BaF2 (P-62m) by LAK (remark: doubtful: it includes the strain energy of another functional's geometry) => energy relative to the fluorite phase 19.09 meV/atom
cubic SrF2 (Fm-3m), started as Pnma by GGA-PBEsol (remark: doubtful: a label or description may not fit the structure that was computed) => energy relative to the fluorite phase 0.000 meV/atom
CaF2 (Pnnm) by r2SCAN+D3(BJ) (remark: doubtful: it includes the strain energy of another functional's geometry) => energy relative to the fluorite phase 98.04 meV/atom